crystal & space group & theory & remark & relative energy vs. the R$\bar{3}$ polymorph [meV per atom] \\
\hline
RbGeCl3 & Cmcm & WC & doubtful: it includes the strain energy of another functional's geometry & -26.19 \\